orthorhombic HfO$_2$ (Pca2$_1$), (C$_\text{O}$ + Ta$_\text{Hf}$) complex, charge 0, spin 1/2, on the O site with 3 Hf at a mean 2.10 Å, about C1 symmetry, nucleus: O with 4 Hf at 2.13 to 2.25 Å, 2.83 Å from the atom with the most spin
functional: PBEsol on HSE06 geometries
remark: this charge is never the stable one; the electron may be partly the host's own
¹⁷O hyperfine coupling (A$_{xx}$ + A$_{yy}$ + A$_{zz}$)/3: -8.78 MHz
¹⁷O dipolar hyperfine coupling T (A∥ = a$_{iso}$ + 2T): -3.74 MHz
oxygen-17 quadrupole coupling constant (QCC): -1.21 MHz
site spin magnetisation (Voronoi-cell integration): 0.027 electrons

corundum (Al$_2$O$_3$), Ca$_\text{Al}$, charge +2, spin 3/2, about C3 symmetry, nucleus: O with 4 Al at 1.85 to 1.99 Å, 2.65 Å from the atom with the most spin, mean of 3 alike
functional: HSE06
remark: the ground state is unsure
¹⁷O hyperfine coupling (A$_{xx}$ + A$_{yy}$ + A$_{zz}$)/3: -0.89 MHz
¹⁷O dipolar hyperfine coupling T (A∥ = a$_{iso}$ + 2T): -1.31 MHz
oxygen-17 quadrupole coupling constant (QCC): 2.15 MHz
electric field gradient asymmetry parameter: 0.55
site spin magnetisation (Voronoi-cell integration): 0.020 electrons
p contribution to the site's PAW-sphere spin magnetisation: 0.018 electrons

monoclinic ZrO$_2$, (C$_\text{O}$ + Cl$_\text{O}$) complex, charge 0, spin 1/2, on the O site with 4 Zr at a mean 2.21 Å and the O site with 3 Zr at a mean 2.09 Å, about C1 symmetry, nucleus: O with 4 Zr at 2.14 to 2.36 Å, 2.76 Å from the atom with the most spin
functional: HSE06
remark: this charge is never the stable one
¹⁷O hyperfine coupling (A$_{xx}$ + A$_{yy}$ + A$_{zz}$)/3: -4.99 MHz
¹⁷O dipolar hyperfine coupling T (A∥ = a$_{iso}$ + 2T): -2.57 MHz
oxygen-17 quadrupole coupling constant (QCC): -0.89 MHz
electric field gradient asymmetry parameter: 0.65
site spin magnetisation (Voronoi-cell integration): 0.014 electrons
s-projected spin magnetization within the atom's PAW sphere: 0.001 electrons